Simulation summary

## quartz (silica) (P3221, trigonal), F_{O}–As_{Si} pair, charge +1, spin 1/2, about C1 symmetry, nucleus: O with 2 Si at 1.61 to 1.63 Å, 3.13 Å from the atom with the most spin
r2SCAN on HSE06 geometries results
remark: this charge is never the stable one; in a test radical the isotropic part was over 25% off the all-electron value
¹⁷O isotropic hyperfine coupling constant: -5.24 MHz
electron–nuclear dipolar coupling constant T for ¹⁷O (A∥ = A_iso + 2T): -1.79 MHz

## HfO2 (Pca21), vacancy of Hf next to a vacancy of O, charge -3, spin 1/2, on the O site with 3 Hf at a mean 2.10 Å, about C1 symmetry, nucleus: O with 4 Hf at 2.07 to 2.25 Å, 5.41 Å from the atom with the most spin
PBEsol on HSE06 geometries results
remark: the electron may be partly the host's own
¹⁷O isotropic hyperfine coupling constant: -15.4 MHz
electron–nuclear dipolar coupling constant T for ¹⁷O (A∥ = A_iso + 2T): -1.90 MHz
¹⁷O nuclear quadrupole coupling e²Qq/h: -1.20 MHz
N↑ − N↓ in the atom's Voronoi cell: 0.015 electrons